[HSE06+D3] ordered GaTe0.625Se0.375 (Pm, #6), Pm configuration, 47% heteroatomic pairs: average nearest-neighbor distance = 2.508 Å, cell parameter a = 6.834 Å, cell length b = 3.957 Å, lattice angle β of the conventional cell = 90.69 °
[DFT (PBEsol)] Au6Si2O7 (P2/c, #13): density of states N(E) averaged over approximately EF ± 0.4 eV = 0.233 states/eV per atom
[DFT (r2SCAN)] AgCu3Al3 (R3m, #160): volume = 14 Å³ per atom
[r2SCAN+D3(BJ)] Ga2STe2 (Imm2, #44) (remark: doubtful: it includes the strain energy of another functional's geometry): enthalpy of formation = -0.5 eV per atom
[DFT (r2SCAN)] L1₁-ordered PtCu: cell parameter a = 2.717 Å, c lattice constant = 12.81 Å, density = 15.73 g/cm3, average nearest-neighbor distance = 2.649 Å, shortest bond length from Cu to its first coordination sphere = 2.649 Å, longest center-to-vertex distance in the Cu coordination polyhedron = 2.717 Å [measured: a = 2.7, c = 12.9 Å (L1_1 (rhombohedral, ordered)); PtCu (rhombohedral mineral, R-3m): density = 15.63 g/cm³ (calculated from X-ray cell)]
[DFT (PBEsol)] HfPdNi2Si4 (Pm, #6), uniaxial strain ε = +2.4% along [001]: longest center-to-vertex distance in the Pd coordination polyhedron = 3.182 Å, average lateral strain = -1.130 %
[rev-vdW-DF2] beta-SnS, uniaxial strain ε = -1.6% along [010]: photon energy at which the absorption coefficient reaches 10 μm⁻¹ = 1.247 eV, reflectivity at 589 nm = 55.99 %, real part of the complex refractive index at 589 nm = 5.246, k at 589 nm = 2.944, real part of the complex refractive index at 193 nm = 0.960, k at 193 nm = 2.038 [measured: unstrained SnS (orthorhombic): refractive index = 3.6 (single crystal, infrared, extrapolated to zero wavelength, excluding lattice and free-carrier parts, infrared reflection)]
[GFN1-xTB (tight binding)] ordered Ga0.8Al0.2As (I-4, #82), (001)-plane biaxial strain: +0.5%: volume = 24 Å³ per atom
[MN12-SX] ZnGeAs2 (P-4m2, #115): computed energy gap = 0.0 eV [measured: ZnGeAs2 (I-42d): band gap = 1.16 eV (thermal gap, extrapolated to 0 K, conductivity)]
[MACE-MPA-0 (machine-learned potential)] Lu2AsTe (P6_3/mmc, #194) (remark: without LO-TO splitting): highest optical phonon frequency at Γ = 183 cm⁻¹
[DFT (PBEsol)] Co4Fe3Ni (P-4m2, #115), at 12 gigapascals: cell parameter a = 3.395 Å, c lattice constant = 7.064 Å, density = 9.421 g/cm3, average nearest-neighbor distance = 2.401 Å, shortest bond length from Co to its first coordination sphere = 2.401 Å, longest center-to-vertex distance in the Co coordination polyhedron = 2.479 Å
[DFT (PBEsol)] CeCoSb2 (P4/nmm, #129), (110)-plane biaxial strain: -0.8%: net magnetic moment μ = 0.2 Bohr magnetons per atom